{"formula": "missing O atom with Cl added, near the boundary of amorphous SiO2 on amorphous InGaZnO4", "case": "within non-crystalline InGaZnO4, 0.8 Å from interface no. 1", "xc": "DFT-r2SCAN", "remark": "one site in one model; a lower structure may be missing; not checked against measurements", "passivation reaction energy (negative if exothermic) exchanging atoms with Cl2 molecules (Fermi level at mid-gap of amorphous InGaZnO4) [eV]": -1.31, "passivation reaction energy (negative if exothermic) from HCl, releasing 1/2 H2 (Fermi level at mid-gap of amorphous InGaZnO4) [eV]": -0.34}